DFT results

| Formula | Space group | Functional | Result |
|---|---|---|---|
| Al$_{3}$Mo | No. 12 | DFT-PBE | density ρ 4.81 g/cm^3; energy relative to competing phases -6 meV per atom; cohesion energy 4.46 eV per atom; DOS at E$_{F}$ 0.03 per eV per atom |
| FeY$_{2}$LiO$_{6}$ | No. 14 | DFT-PBE | net magnetic moment μ 0.0 Bohr magnetons per atom |
| Fe$_{2}$Cs$_{7}$F$_{11}$ | No. 139 | constrained RPA (on PBEsol's bands without spin) | on-site Coulomb repulsion U in the frontier d bands from constrained RPA 7.0 eV; on-site exchange interaction J of the frontier d bands in the constrained random-phase approximation 0.60 eV; cRPA U/W ratio of the frontier d bands 3.90; energy needed to transfer an electron from one ion to another, normalized by its orbitals' broadening from hopping 7.75 |
| ZrRbF$_{5}$ | No. 123 | hybrid DFT (HSE06) | net magnetic moment μ 0.0 Bohr magnetons per atom |